{"formula": "ZrCl4", "sg": "P-1, triclinic", "case": "point defect S_{Cl} (2-fold site), 1 in 24", "xc": "HSE06@PBE", "calculated maximum bandgap in the neighbourhood of the Fermi energy [eV]": 2.481, "calculated highest occupied to lowest unoccupied eigenvalue gap [eV]": 2.011, "total spin moment per cell [μ_B]": 1, "max. atomic spin moment m_s [μ_B]": 0.423}
{"formula": "SnGeSi4O12", "sg": "C2, monoclinic", "xc": "PBE", "ΔE_mix vs. C2 SnSi2O6 and C2 GeSi2O6 [meV/atom]": 4.371}
{"formula": "Nb7MoN8", "sg": "Pmm2", "case": "neutral Nb vacancy (site 2 of 5), 32-atom cell, from the pure elements", "xc": "r2SCAN", "energy of formation [eV]": 2.50}
{"formula": "As2Se3", "sg": "C2/m, monoclinic", "case": "sheet, 2 layers", "xc": "PBE0@PBE", "calculated direct band gap [eV]": 1.800, "experiment": "bulk As2Se3 (phase not stated): smallest direct gap = 2.0 eV (single crystal, 300 K, optical absorption)"}
{"formula": "(11-20) CdSiCS surface", "sg": "P3m1, trigonal", "case": "8.3 Å film", "xc": "AM05", "ionization potential [eV]": 4.37}
{"formula": "(001) TaW2 surface", "sg": "Fmmm, orthorhombic", "case": "6.8 Å film", "xc": "PBEsol", "average distance from each atom to its closest neighbor [Å]": 2.741, "vertical distance between the film's topmost and bottommost nuclei [Å]": 4.461, "smallest interatomic separation [Å]": 2.741}
{"formula": "Ga3PAsSb", "sg": "P3m1, trigonal", "case": "neutral point defect As_{P}, 24-atom cell, from the pure elements", "xc": "PET-OMAD-S (machine-learned potential)", "energy of formation [eV]": 0.05}
{"formula": "(11-20) CuPt-ordered GaP0.5As0.5 surface", "sg": "R3m, rhombohedral", "case": "6.0 Å film", "xc": "WC+SOC", "ionization potential [eV]": 5.23}
{"formula": "Mo2SeTe3", "sg": "P21/m", "xc": "rev-vdW-DF2", "lattice parameter along the a axis [Å]": 6.014, "cell length b [Å]": 3.475, "c-axis lattice parameter [Å]": 13.92, "angle between the a and c axes of the conventional cell [deg]": 90.81}
{"formula": "bcc Fe", "sg": "Im-3m", "case": "(111) surface, 4.0 Å film", "xc": "PBEsol", "remark": "doubtful", "average DOS within approximately ±0.2 eV of the Fermi level [states/eV per atom]": 1.218}
{"formula": "(001) Li4NH surface", "sg": "I4_1/a, tetragonal", "case": "9.8 Å film", "xc": "rSCAN", "CBM depth below vacuum [eV]": 1.39}
{"formula": "SnF2", "sg": "P4_12_12, tetragonal", "xc": "HSE06@PBE", "calculated maximum bandgap in the neighbourhood of the Fermi energy [eV]": 4.118, "calculated highest occupied to lowest unoccupied eigenvalue gap [eV]": 4.118}
{"formula": "(001) HfZr2CN2 surface", "sg": "Immm, orthorhombic", "case": "9.8 Å film", "xc": "vdW-DF-cx", "remark": "doubtful: it includes the strain energy of another functional's geometry", "E_surf [J/m^2]": 2.85}
{"formula": "GaAl2Sb3", "sg": "P3m1, trigonal", "xc": "PBE", "calculated direct band gap [eV]": 0.373}
{"formula": "L12 MnZn3", "sg": "Pm-3m", "case": "neutral H interstitial, 32-atom cell, Mn-rich", "xc": "PET-OMat-S (machine-learned potential)", "remark": "not the ground state", "energy of formation [eV]": 0.80}
{"formula": "(010) Ti2IrCo2Al surface", "sg": "Amm2, orthorhombic", "case": "5.6 Å film", "xc": "PBEsol", "average DOS within approximately ±0.2 eV of the Fermi level [states/eV per atom]": 0.912}
{"formula": "Hf2CN", "sg": "P4/mmm, tetragonal", "xc": "PBE", "remark": "doubtful: it includes the strain energy of another functional's geometry", "ΔE_mix vs. Fm-3m HfC and Fm-3m HfN [meV/atom]": -68.11}
{"formula": "ZrC", "case": "(001) film, about 9 Å thick, with Hf for the outermost Zr", "xc": "MS2", "average DOS within approximately ±0.2 eV of the Fermi level [states/eV per atom]": 0.139}
{"formula": "W3MoSe4Te4", "sg": "Pm, monoclinic", "case": "point defect Cl_{Te} (site 3 of 4), 1 in 8", "xc": "r²SCAN+rVV10", "lattice parameter along the a axis [Å]": 6.036, "cell length b [Å]": 3.382, "c-axis lattice parameter [Å]": 14.14, "mean dopant-site bond length (CN = 3) [Å]": 2.649, "volume change per atom [%]": -1.757}
{"formula": "CuSn4", "sg": "Ccce, orthorhombic", "xc": "PET-OMat-S (machine-learned potential)", "cell volume per atom [Å^3/atom]": 25.0}
{"formula": "Ti3WC2", "sg": "Ima2, orthorhombic", "case": "point defect B_{C} (next to 4 Ti and 2 W), 1 in 8", "xc": "r2SCAN", "average DOS within approximately ±0.4 eV of the Fermi level [states/eV per atom]": 0.607}
{"formula": "Mo2CuAl5", "sg": "P4/mmm", "case": "neutral Al vacancy (next to 6 Al, 2 Cu and 4 Mo), 32-atom cell", "xc": "PBEsol", "avg. 1NN radial relaxation around the defect (+ outward, − inward) [Å]": -0.054, "largest atomic shift in the host crystal [Å]": 0.166}
{"formula": "(10-10) Ti2HfCN2 surface", "sg": "P-3m1, trigonal", "case": "8.0 Å film", "xc": "WC", "average DOS within approximately ±0.2 eV of the Fermi level [states/eV per atom]": 0.393}
{"formula": "ordered Ta0.5Nb0.5C", "sg": "P4/mmm, tetragonal", "xc": "r2SCAN", "average DOS within approximately ±0.4 eV of the Fermi level [states/eV per atom]": 0.328}